r2SCAN gives ordered Ge0.6Sn0.4Se0.4Te0.6 (space group No. 12) a bulk modulus of 42 GPa.
HSE06 gives FePtAl2 (space group P4/mmm) a bulk modulus of 206 GPa.
PBEsol predicts that Ni2CuSn (space group P4/mmm) has a bulk modulus of 171 GPa.
Hartree-Fock predicts that beta-cristobalite-type germanium dioxide (space group No. 122) has a bulk modulus of 31 GPa. In experiments on GeO2 (argutite, P42/mnm), the bulk modulus is 258 GPa (isothermal).
SevenNet-l3i5 (machine-learned potential) gives WCrZr2N4 (space group No. 12) a bulk modulus of 209 GPa.
SevenNet-0 (machine-learned potential) gives HfTi3O (space group No. 221) a bulk modulus of 172 GPa.
PET-OMat-S (machine-learned potential) gives MgAg2SiTe4 (space group No. 82) a bulk modulus of 39 GPa.
PBEsol predicts that Pu3Ge (space group No. 99) has a bulk modulus of 68 GPa.
PET-OMAD-S (machine-learned potential) predicts that In3CuSb2Te2 (space group No. 115) has a bulk modulus of 45 GPa.
r2SCAN gives Hf2ZrPd4Ge2Si2 (space group Immm) a bulk modulus of 172 GPa.
MACE-MPA-0 (machine-learned potential) gives CuGeBi2 (space group No. 122) a bulk modulus of 44 GPa.
EAM (force field) predicts that Cu4Co3Fe3 (space group No. 156) has a bulk modulus of 143 GPa.